Simulation summary

Task: estimate the rev-vdW-DF2 result for atomic molybdenum adsorbed as a layer on Si-terminated tetragonal MoSi2(112) (A = 1.24 nm²) (remark: not checked against measurements; the surface itself rearranges; at best metastable in rev-vdW-DF2; lies above a mixture of thinner and denser layers in rev-vdW-DF2; may be far too high, as forms that rebuild the surface were set aside).
Answer: integral formation energy per adsorbate at 12.9 nm⁻², Mo(s) reference 0.66 eV

Task: estimate the RPBE//rev-vdW-DF2 result for CH3C adsorbed on Rh(111) (A = 1.01 nm²).
Answer: E_f per adsorbate at 1.0 nm⁻² (average, referenced to CH4(g) and H2(g)) 1.55 eV, E_f per adsorbate at 4.0 nm⁻² (average, referenced to CH4(g) and H2(g)) 1.61 eV, E_f per adsorbate at 5.0 nm⁻² (average, referenced to CH4(g) and H2(g)) 1.65 eV, E_f per adsorbate at 6.0 nm⁻² (average, referenced to CH4(g) and H2(g)) 1.69 eV, E_f per adsorbate at 7.0 nm⁻² (average, referenced to CH4(g) and H2(g)) 1.76 eV and E_f per adsorbate at 7.9 nm⁻² (average, referenced to CH4(g) and H2(g)) 1.84 eV

Task: estimate the r2SCAN+rVV10//rev-vdW-DF2 result for an adlayer of MeCp on Al/Sc-terminated Al3Sc(111) (A = 1.16 nm²) (remark: not checked against measurements).
Answer: E_f per adsorbate at 0.9 nm⁻² (average, referenced to CH4(g) and H2(g)) 5.69 eV, E_f per adsorbate at 1.7 nm⁻² (average, referenced to CH4(g) and H2(g)) 5.79 eV and E_f per adsorbate at 2.6 nm⁻² (average, referenced to CH4(g) and H2(g)) 5.94 eV

Q: What does optB88-vdW//rev-vdW-DF2 give for CH2CHCH2 adsorbed on Mo(321) (A = 1.11 nm²)?
A: The E_f per adsorbate at 0.9 nm⁻² (average, referenced to CH4(g) and H2(g)) is 1.06 eV, the E_f per adsorbate at 1.8 nm⁻² (average, referenced to CH4(g) and H2(g)) is 1.06 eV, the E_f per adsorbate at 2.7 nm⁻² (average, referenced to CH4(g) and H2(g)) is 1.22 eV, the E_f per adsorbate at 3.6 nm⁻² (average, referenced to CH4(g) and H2(g)) is 1.32 eV, the E_f per adsorbate at 4.5 nm⁻² (average, referenced to CH4(g) and H2(g)) is 1.74 eV and the E_f per adsorbate at 5.4 nm⁻² (average, referenced to CH4(g) and H2(g)) is 2.09 eV.